Calculated properties

compound; system; method; remark; dopant or impurity segregation energy, bulk Cu substitutional site as zero (negative if trapped) [eV]
W-doped Σ9 (221)[1-10] symmetric tilt grain boundary of fcc Cu; solute on the most highly compressed Cu site, 0.77 nm² of boundary per solute atom; DFT-r2SCAN; this method missed its lab check; -0.11